Computed values

With mBEEF, we obtain for Sc-site W in cubic RhScZn4 in #216 (substitution level 1/4) a net μ_spin per cell of 3 μB and a largest local magnetic moment (spin contribution) of 1.583 μB.